We ran ωB97M-V//r2SCAN+rVV10 on CH3 adsorbed on amorphous SiO2 with 4.1 OH per nm² (coverage 0.69 per nm², intact) (remark: the same calculation in r2SCAN+rVV10 missed its lab check; one small patch, and a learned potential made the glass; the surface is metastable, as it has a lower form) and found that its E_slab+ads − E_slab − E_ads,free is -0.14 eV.